Computed values

According to r2SCAN ΔSCF on r2SCAN+rVV10 geometries, a surface Ru atom (bonded to H and 9 Ru; level with the adsorbate-free surface's top heavy atom; one of 2 alike) beside the adsorbed product of the step Me* → CH2* + H* (earlier: Me is adsorbed alone) on adsorbate-free Ru (0001) facet (coverage 0.99 × 10¹⁴ cm⁻²) (remark: the product may have lower forms) has a Ru 3d5/2 binding energy (referenced to the Fermi level, calibrated to one measured line) of 279.70 eV, a binding energy offset of the ruthenium 3d5/2 photoemission peak from the substrate's own peak of -0.29 eV, an initial-state contribution to the Ru 3d5/2 core-level shift relative to the substrate peak of -0.23 eV and a ΔBE_final(Ru 3d5/2) vs. substrate peak of -0.06 eV.